{"formula": "the reaction CH3CNCH3* → CH3N* + CH3C* on Al-terminated NiAl(100)", "xc": "r²SCAN+rVV10//rev-vdW-DF2", "remark": "the same calculation in rev-vdW-DF2 missed its lab check", "energy barrier for the surface reaction from the adsorbed initial state [eV]": 0.98}